Hf2Co3Ir (R-3m) by r²SCAN → main component V_zz of the EFG tensor at Hf 2.78 ×10²¹ V/m², Hf quadrupolar coupling constant C_Q (absolute value) 226 MHz, frequency of the uppermost Hf NQR line 48.5 MHz
P-3m1 SrMg2Sb2(10-11) with a P-3m1 BaMg2Bi2(10-11) overlayer by r2SCAN+rVV10 with HSE06 band edges (remark: this method missed its lab check) → valence band step from SrMg2Sb2 to BaMg2Bi2 0.85 eV